compound	case	method	result
gaseous TaCl2Br3⁻	doublet, anion of: tribromodichlorotantalum	ωB97X-D3(BJ)	lowest Hirshfeld spin population on a single Cl atom 0.00; maximum Hirshfeld spin population ρ<sub>s</sub>(Cl) 0.07; lowest Hirshfeld spin population on a single Br atom 0.04; maximum Hirshfeld spin population ρ<sub>s</sub>(Br) 0.06
gaseous Ta(CH2Ph)Cl4⁻	doublet, anion of: (benzyl)tetrachlorotantalum	ωB97X-D3(BJ)	lowest Hirshfeld spin population on a single Cl atom 0.00; maximum Hirshfeld spin population ρ<sub>s</sub>(Cl) 0.06